Calculated properties

compound & symmetry & functional & alloy formation enthalpy from the Imm2 parent compounds In2BAs3 and In2BP3 [meV atom⁻¹] \\
\hline
As5B2In4P & P1 & DFT (PBEsol) & -5.241 \\